First-principles data

| formula | case | method | remark | bond length averaged over the stretching bonds [Å] |
|---|---|---|---|---|
| α-cristobalite SiO2(101) with a single-silanol density of 4.9 nm⁻² | band of the Si-O stretch of O bonded to Hf and Si (mixed with the Hf-O stretch of O bonded to Hf and Si; one mode per cell) at the reacting site after the step O-Hf(C5H5)2Cl* + H2O → O-Hf(C5H5)2(OH)* + HCl (earlier: HfCp2Cl2 binds at O-H and loses Cl as HCl), 1.6 nm² cell | PBEsol | another conformer than in r2SCAN+rVV10; the product may have lower forms | 1.600 |